Computed values

## bare TiN(100) versus amorphous SiO2 with 4.1 OH per nm², initial uptake of RuO4 after the inhibitor (dimethylamino)trimethylsilane (100 Pa; a full layer wherever it stays), precursor at 10 Pa
transition-state theory on optB88-vdW//r2SCAN+rVV10 (no better than guessing on published processes) results
remark: r2SCAN+rVV10 missed its lab check on sticking probabilities; first steps on ideal surfaces, not a film's selectivity; one patch of a glass that a learned potential made; the slab has a lower form; this approach missed its lab check on selectivity; uptake on SiO2 may be too high; uptake on TiN(100) may be too high
log10 of the uptake rate on TiN(100) over that on SiO2 (150 °C): 12.8
log10 of the uptake rate on TiN(100) over that on SiO2 (250 °C): 11.5